Computed values

FeBe (space group Pm-3m), no spin by r2SCAN meta-GGA -> D<sub>calc</sub> 6.22 g cm⁻³, E<sub>coh</sub> per atom 3.96 eV per atom, electronic DOS g(E<sub>F</sub>) 1.577 per eV per atom
HgB2O3F2 (space group Cmc21) by r2SCAN+rVV10 -> E<sub>f</sub> -2.2 eV per atom